Compound	System	Method	Remark	Distance from the attacked Ta to the leaving O [Å]	Distance from the attacked Ta to the molecule's O [Å]	Distance from the molecule's O to the transferred H [Å]	Distance from the leaving O to the transferred H [Å]
Ta2O5 glass	reaction Ta-O + CH3OH → Ta-OCH3 + H-O of one molecule with one Ta-O bond, with the unreacted molecule adjacent to a single typical 2.03 Å bond, target Ta 6-fold coordinated by O, leaving O 3-fold by Ta at 130° and 135° to the bond	r2SCAN+rVV10	a learned potential made the glass; other bonds change too	2.05	4.15	0.99	3.65